Simulation summary

LAK ΔSCF on r²SCAN geometries run on non-crystalline InGaZnO4, O atom (neighbours Ga at 1.83 Å (which has 4 O), Zn at 1.93 Å (4 O), Zn at 1.98 Å (5 O); 3.64 Å from the defect) at an O vacancy holding one H (charge -1; as H on metal; the missing O was bonded to 1 In, 1 Ga and 1 Zn; nearest metals Ga at 1.4 Å, In at 1.7 Å, Zn at 2.2 Å, Zn at 3.3 Å and In at 3.5 Å) (remark: not checked against measurements; a learned potential made the glass; metals trap two of the electrons, and in HSE06 such forms are almost never as stable as charge +1; without the cell's charged background, about 0.2 eV higher per unit of positive charge) finished: O 1s core-level shift (CLS) from the mean O binding energy in the pristine film = -0.23 eV